DFT results

When the (101) surface of Nb8Ru [I4/mmm] (9.2 Å film) is calculated with GGA-PBEsol, the N(E) within ~0.2 eV of E_F is 1.022 states/eV per atom. We ran GGA-PBEsol on a (110)-cut slab of MgYAuAg (≈7 Å thick, Ag → In substitution at the outermost Ag sites) and found that its N(E) within ~0.2 eV of E_F is 0.670 states/eV per atom. When Zr3PtPd2Zn3 [P-62m, No. 189] is calculated with MGGAC, the N(E) within ~0.2 eV of E_F is 0.697 states/eV per atom. We ran BEEF-vdW on the (110) surface plane of epsilon-Ti2N [P4_2/mnm, No. 136] (d_slab = 6.9 Å) and found that its N(E) within ~0.2 eV of E_F is 0.897 states/eV per atom. When a (001)-cut slab of Y3Cu2Zn4 (around 8 Å in thickness, indices relative to the ordered structure's axes, outermost Y exchanged for Sc) is calculated with HSE12s, the N(E) within ~0.2 eV of E_F is 0.671 states/eV per atom. When Ru2IrCo4 [R3m, No. 160] is calculated with GGA-PBEsol, the N(E) within ~0.2 eV of E_F is 1.278 states/eV per atom, the degree of spin polarisation around E_F is -24.18 % and the maximum local spin moment is 1.597 Bohr magnetons. When a (10-10) film of CaHgSn (about 8 Å thick) is calculated with GGA-PBEsol, the N(E) within ~0.2 eV of E_F is 0.642 states/eV per atom. When the (001) surface of PuSb [Fm-3m] (12.3 Å film) is calculated with HSE06, the N(E) within ~0.2 eV of E_F is 0.129 states/eV per atom, the degree of spin polarisation around E_F is 69.27 % and the maximum local spin moment is 4.874 Bohr magnetons. We ran vdW-DF-cx on a 2D sheet of CuNb2Se6 [C2/m, No. 12] (2L) and found that its N(E) within ~0.2 eV of E_F is 0.364 states/eV per atom. We ran r²SCAN on the (001) surface plane of Ir2O2F3 [C2/c, No. 15] (d_slab = 10.8 Å) and found that its N(E) within ~0.2 eV of E_F is 0.427 states/eV per atom. When the (010) surface plane of Co3Pt3Ni2 [Immm, No. 71] (d_slab = 9.3 Å) is calculated with r²SCAN, the N(E) within ~0.2 eV of E_F is 0.823 states/eV per atom, the degree of spin polarisation around E_F is -74.15 % and the maximum local spin moment is 2.226 Bohr magnetons. We ran HISS on the (010) surface plane of Nb8Fe [Fmmm, No. 69] (d_slab = 14.5 Å) and found that its N(E) within ~0.2 eV of E_F is 0.730 states/eV per atom. When the (0001) surface plane of Rh [R-3m, No. 166] (d_slab = 19.6 Å) is calculated with r²SCAN, the N(E) within ~0.2 eV of E_F is 1.583 states/eV per atom. When a (10-10)-cut slab of Sc3Pt2 (film thickness ~12 Å) is calculated with WC+SOC, the N(E) within ~0.2 eV of E_F is 0.806 states/eV per atom. When the (101) surface plane of La4YIn5 [P4/mmm, No. 123] (d_slab = 11.2 Å) is calculated with GGA-PBEsol, the N(E) within ~0.2 eV of E_F is 1.064 states/eV per atom. We ran GGA-PBEsol on the (110) surface plane of Rh8Cu [I4/mmm, No. 139] (d_slab = 11.3 Å) and found that its N(E) within ~0.2 eV of E_F is 1.696 states/eV per atom.